DFT results

α-WB was studied in optB88-vdW, where its N(E) within ~0.2 eV of EF equals 0.307 states/eV per atom.
Within r2SCAN meta-GGA, NiCaSi3 [I4mm, no. 107] is found to have a N(E) within ~0.4 eV of EF of 0.264 states/eV per atom.